| Compound | Space group | Theory | 1D u_rms(Cu) at 298 K [Å] | 1D u_rms(Hf) at 298 K [Å] | 1D u_rms(Se) at 298 K [Å] |
|---|---|---|---|---|---|
| tetragonal Cu4HfSe4 | I-42m | r2SCAN meta-GGA | 0.124 | 0.076 | 0.099 |